Sr2LiNH2 (Pnma) was studied in r²SCAN + SOC (remark: The holes are so heavy that they may hop rather than move in bands, which the calculation assumes), where its equilibrium electron-hole pair density of the undoped crystal at 900 K equals 2.5e+16 per cm³.

Fe2C (Pnnm) was studied in r²SCAN, where its high-frequency edge of the phonon DOS equals 725 1/cm, its arithmetic mean of the phonon frequencies equals 340 1/cm, its Debye temperature from the first moment of the phonon density of states equals 652 K, its maximum phonon gap equals 114 1/cm, its zero-point energy equals 63.2 meV per atom and its constant-volume specific heat (Cv, 298 K) equals 0.473 J/g·K.

barium molybdenum oxide (Ba5Mo2O10) (Cc) was studied in r²SCAN+U and PBEsol+U (remark: signs depend on the cell's orientation), where its piezoelectric strain constant d31 equals 1.7 pC/N, its piezoelectric strain constant d32 equals 1.3 pC/N, its piezoelectric strain constant d33 equals -0.9 pC/N and its piezoelectric strain constant d35 equals -1.0 pC/N.

CaI2·2H2O (C2/m) was studied in r²SCAN+rVV10, where its square root of the a-axis mean-square displacement of H at 298 K equals 0.320 Å, its u_rms(H) along b at 298 K equals 0.235 Å, its root-mean-square displacement of hydrogen along the c axis at 298 K equals 0.323 Å, its square root of the a-axis mean-square displacement of I at 298 K equals 0.162 Å, its u_rms(I) along b at 298 K equals 0.227 Å and its root-mean-square displacement of iodine along the c axis at 298 K equals 0.171 Å.

KBC4N4 (I41/a) was studied in r²SCAN, where its K-projected ⟨ω_ph⟩ equals 96 1/cm, its B-projected ⟨ω_ph⟩ equals 816 1/cm, its C-projected ⟨ω_ph⟩ equals 752 1/cm and its N-projected ⟨ω_ph⟩ equals 502 1/cm.

silver tantalum sulfide (AgTaS3) (Cmcm) was studied in HSE06 + SOC, where its undoped a-axis Seebeck coefficient at 300 K equals -236 μV/K, its undoped a-axis Seebeck coefficient at 600 K equals -125 μV/K, its undoped a-axis Seebeck coefficient at 900 K equals -98 μV/K, its S_b (undoped, 300 K) equals -213 μV/K, its S_b (undoped, 600 K) equals -100 μV/K and its S_b (undoped, 900 K) equals -60 μV/K.

Within r²SCAN, Mg3SeS2 (Cc) is found to have a stiffness matrix element C11 of 89.9 GPa, a stiffness matrix element C12 of 42.8 GPa, a stiffness matrix element C13 of 36.3 GPa, a stiffness matrix element C22 of 89.8 GPa, a stiffness matrix element C23 of 36.5 GPa and a stiffness matrix element C33 of 96.0 GPa.

Within r²SCAN, CaCu2S2 (P-3m1) is found to have a Frohlich mass (hole) of 0.70 mₑ and an electron Fröhlich mass of 0.22 mₑ.